First-principles data

cubic tantalum nitride in Fm-3m, No. 225, isolated [110] wire in vacuum, 0.42 nm in diameter,, 4 atoms per repeat, as Ta2N2 by r²SCAN (remark: not checked against measurements; magnetic here, unlike the bulk, perhaps spuriously) => excess energy over the bulk crystal (0 K) 1.637 eV/atom, excess energy per nominal surface area (0 K) 2.57 J/m²